{"formula": "NaLiSc2Hf4S12", "sg": "Cm", "case": "neutral S vacancy, S-rich", "xc": "r2SCAN", "E_form [eV]": 3.26}
{"formula": "Sr15Ag4O24", "sg": "P2, #3", "xc": "r2SCAN", "E_f [eV atom⁻¹]": -2.12}
{"formula": "Ba2Y3Te6", "sg": "C2/m", "case": "neutral Te vacancy", "xc": "r2SCAN+rVV10", "total magnetic moment difference (cell with one vacancy minus perfect cell) [μB]": 0.00}
{"formula": "GeSiB6", "sg": "Imma", "case": "(010) surface", "xc": "r2SCAN", "remark": "may be polar", "surface formation energy [J m⁻²]": 1.93}
{"formula": "K2ZnNiO4", "sg": "P2/c, #13", "xc": "r2SCAN", "K0 [GPa]": 119}
{"formula": "pilsenite (Bi4Te3)", "xc": "r2SCAN+D4", "elastic shear modulus [GPa]": 20, "modulus of elasticity [GPa]": 51}
{"formula": "AgAl3V2O10", "sg": "R-3m, #166", "xc": "r2SCAN+rVV10, with faces that a learned potential relaxed and DFT didn't", "formation energy of a 5 nm nanoparticle from MLIP-relaxed slabs (no DFT relaxation) [eV atom⁻¹]": -2.553}
{"formula": "RhPd3ZnIn3", "sg": "P4/nmm, #129", "case": "(114) facet", "xc": "r2SCAN", "surface formation energy [J m⁻²]": 1.04}
{"formula": "Ba6Bi4O", "sg": "P4/mnc, #128", "xc": "r2SCAN+rVV10", "K0 [GPa]": 29}
{"formula": "MnRuIrSi", "sg": "F-43m, #216", "xc": "r2SCAN", "largest site-resolved magnetic moment [μB]": 3.62, "volume magnetization μ0M [T]": 0.00, "spin polarization ratio at the Fermi energy (absolute value) [%]": 0.00, "magnetic energy difference ΔE = E_other − EFM (lowest-energy other order) [meV per magnetic atom]": -5}
{"formula": "spinel sodium wolframate", "xc": "HSE06", "calculated energy gap [eV]": 6.75}
{"formula": "Ba3SiO", "sg": "Pnma", "xc": "r2SCAN", "volume per atom [Å^3/atom]": 30.9}